Compound & Symmetry & System & Method & Result \\
\hline
TiSi2 & Fddd & free-standing 0.87 nm thick (111) film, with a the shortest axis and c the longest, 14 atomic layers, both faces Si-terminated and cut 0.28 Å above the next Si layer, with 4.4 F atoms/nm² adsorbed in an ordered layer on the top face, 300 K, current along [1-10], by projection on atomic spheres & r2SCAN & G$_{layer}$/G$_{total}$ (ballistic, layer 12 from the top, Si) 3.8 %; G$_{layer}$/G$_{total}$ (ballistic, layer 13 from the top, Si) 4.2 %; G$_{layer}$/G$_{total}$ (ballistic, layer 14 from the top, Si) 3.5 % \\
tantalum arsenide & I4$_1$md, no. 109 & freestanding 1.17 nm (001) film, 8 atomic planes, asymmetric terminations, upper face ending in Ta and carrying ordered O adatoms at a coverage of 8.4 nm⁻², 300 K, in-plane transport along the less conducting <100> axis, site-projected within atomic spheres & r2SCAN & ballistic conductance fraction on the O adatoms 2.9 %; G$_{layer}$/G$_{total}$ (ballistic, layer 1 from the top, Ta) 48.7 %; G$_{layer}$/G$_{total}$ (ballistic, layer 2 from the top, As) 3.6 %; G$_{layer}$/G$_{total}$ (ballistic, layer 3 from the top, Ta) 11.3 %; G$_{layer}$/G$_{total}$ (ballistic, layer 4 from the top, As) 1.6 %; G$_{layer}$/G$_{total}$ (ballistic, layer 5 from the top, Ta) 7.3 % \\